Within LAK on r2SCAN+rVV10 geometries, V-substituted 2H-MoSe2 (P63/mmc, 12.5% of the Mo sublattice, 2.0×10²¹ dopants/cm³) (bulk layered structure, periodically repeated neutral impurities, r2SCAN+rVV10 lattice of the pure host, spin-orbit coupling not included) (remark: not checked against measurements) is found to have a mean energy of the majority-spin V d level in the conduction band (above the valence band edge) of 1.48 eV, a bottom of the majority-spin V d level in the conduction band (above the valence band edge) of 0.900 eV, a top of the majority-spin V d level in the conduction band (above the valence band edge) of 2.51 eV, a filling of the majority-spin V d level in the conduction band of 0.0 % and a share on V of the majority-spin V d level in the conduction band of 39 %.